{"formula": "trigonal MgBe₂N₂(101̄1)/cubic GaAs(100) interface", "xc": "r2SCAN+rVV10", "work of separation W_sep [J/m^2]": 0.639, "shortest distance across the interface [Å]": 2.12, "dipole-induced potential shift at the interface [eV]": -1.50}
{"formula": "rhombohedral Ca₂AsI(0001) covered by cubic BaF₂(111)", "xc": "r2SCAN+rVV10 with HSE06 band edges", "barrier height for holes going from the film to the substrate [eV]": -4.10, "barrier height for electrons going from the substrate to the film [eV]": 2.64}
{"formula": "GaN/In₀.₁₈₇₅Al₀.₅₆₂₅Ga₀.₂₅N heterojunction grown on GaN(101̄0)", "xc": "HSE06 + SOC", "remark": "this method failed a lab check: barrier for holes", "barrier height for holes going from the first layer to the second layer [eV]": 0.202}
{"formula": "cubic GeTe(100) covered by tetragonal ZnGa₂Te₄(100)", "xc": "r2SCAN+rVV10 with HSE06 band edges", "barrier height for holes going from the film to the substrate [eV]": -0.430, "barrier height for electrons going from the substrate to the film [eV]": 0.828}
{"formula": "β-Al0.75Ga1.25O3/β-Al0.5In0.25Ga1.25O3 on β-Al0.5In0.25Ga1.25O3(−201)", "xc": "a dielectric-dependent hybrid + SOC", "barrier height for electrons going from the first layer to the second layer [eV]": -0.243, "calculated band gap Eg of the first layer [eV]": 5.62, "calculated band gap Eg of the second layer [eV]": 5.13}
{"formula": "hexagonal TaB₂(101̄2)/hexagonal Mg(101̄0) interface, lattice match 4", "xc": "r2SCAN+rVV10", "work of separation W_sep [J/m^2]": 2.39, "shortest distance across the interface [Å]": 2.47, "work function difference (film minus the substrate) [eV]": 0.446}
{"formula": "rhombohedral RbErS₂(101̄4)/perovskite SrBiO₃(010) interface", "xc": "r2SCAN+rVV10", "work of separation W_sep [J/m^2]": 1.03, "shortest distance across the interface [Å]": 1.68, "dipole-induced potential shift at the interface [eV]": -0.509}
{"formula": "rhombohedral BiI₃(011̄2)/cubic InP(111)B interface", "xc": "r2SCAN+rVV10", "work of separation W_sep [J/m^2]": 0.484, "shortest distance across the interface [Å]": 2.48, "dipole-induced potential shift at the interface [eV]": 0.550}
{"formula": "R-3m Cs2O(0001) on P63/mmc InGaO3(0001)", "xc": "r2SCAN+rVV10 with HSE06 band edges", "barrier height for holes going from the film to the substrate [eV]": 3.51, "barrier height for electrons going from the substrate to the film [eV]": 2.48}
{"formula": "Cmmm BiTi8O7(010) on P63/mmc Cd(0001)", "xc": "r2SCAN+rVV10", "work of separation W_sep [J/m^2]": 0.950, "shortest distance across the interface [Å]": 2.87, "work function difference (film minus the substrate) [eV]": -0.736}
{"formula": "Fm-3m Pt(111) on P-62m Pd2Ge(10-10), fit 2", "xc": "r2SCAN+rVV10", "work of separation W_sep [J/m^2]": 3.58, "shortest distance across the interface [Å]": 2.43, "work function difference (film minus the substrate) [eV]": 1.10}
{"formula": "δ-NbN(100)/β-Ba₂TiO₄(001) interface", "xc": "r2SCAN+rVV10", "shortest distance across the interface [Å]": 2.18, "dipole-induced potential shift at the interface [eV]": 1.57}
{"formula": "P63/mmc Sr(0001) on F-43m ZnS(110)", "xc": "r2SCAN+rVV10", "remark": "this method failed a lab check: work of separation", "work of separation W_sep [J/m^2]": 1.59}
{"formula": "Si(001) contacted by Ru₂Si", "xc": "r2SCAN with HSE06 band edges", "remark": "this method failed a lab check: a barrier's change on adding atoms", "electron Schottky barrier [eV]": 0.690, "hole Schottky barrier [eV]": 0.429}
{"formula": "cubic BaSnO₃(100) covered by hexagonal KSnAs(101̄0)", "xc": "r2SCAN+rVV10 with HSE06 band edges", "barrier height for holes going from the film to the substrate [eV]": 2.92, "barrier height for electrons going from the substrate to the film [eV]": 1.19}
{"formula": "vertical CaI₂/WSi₂N₄ heterostructure of monolayers", "xc": "HSE06 with r2SCAN's spin-orbit shift", "calculated band gap Eg of the bottom layer [eV]": 2.73, "calculated band gap Eg of the top layer [eV]": 4.65}
{"formula": "P6/mmm SrAg5(10-10) on F-43m InP(100)", "xc": "r2SCAN+rVV10", "shortest distance across the interface [Å]": 2.53, "dipole-induced potential shift at the interface [eV]": -0.829}
{"formula": "vertical ZrNI/SbI₃ heterostructure of monolayers", "xc": "r2SCAN+rVV10 with HSE06 band edges", "barrier height for electrons going from the bottom layer to the top layer [eV]": -0.178}
{"formula": "Na(110) in contact with Sr-terminated orthorhombic perovskite-structured SrHfO₃(010)", "xc": "r2SCAN+rVV10 with HSE06 band edges", "electron Schottky barrier [eV]": 1.86}
{"formula": "InₓGa₁₋ₓP (x = 0.5)/AlAs heterojunction grown on GaAs(001)", "xc": "HSE06 + SOC", "barrier height for electrons going from the first layer to the second layer [eV]": -0.0532, "barrier height for holes going from the first layer to the second layer [eV]": 0.0846, "calculated band gap Eg of the first layer [eV]": 1.94, "calculated band gap Eg of the second layer [eV]": 1.97}
{"formula": "Zn₄SeS₃", "sg": "R3m", "xc": "DFT (r2SCAN)", "hole effective mass in the heaviest direction [m₀]": 29.07, "splitting between the top two valence bands at the VBM [eV]": 0.00, "minimum splitting between the top two valence bands near the VBM [eV]": 0.00, "absolute VBM offset between spin channels [eV]": 0.00}
{"formula": "rock-salt HoS(100)/D03 Fe₃Si(100) interface", "xc": "r2SCAN+rVV10", "work of separation W_sep [J/m^2]": 1.86, "shortest distance across the interface [Å]": 2.57, "work function difference (film minus the substrate) [eV]": -1.60}
{"formula": "rhombohedral CaCN₂(011̄2) covered by bcc Nb(110)", "xc": "r2SCAN+rVV10 with HSE06 band edges", "remark": "this method failed a lab check: a barrier's change between two metals on one substrate", "electron Schottky barrier [eV]": 1.44, "hole Schottky barrier [eV]": 3.41}
{"formula": "cubic TaC(100)/cubic TaN(100) interface, lattice match 2", "xc": "r2SCAN+rVV10", "work of separation W_sep [J/m^2]": 1.71, "shortest distance across the interface [Å]": 2.15, "work function difference (film minus the substrate) [eV]": 0.371}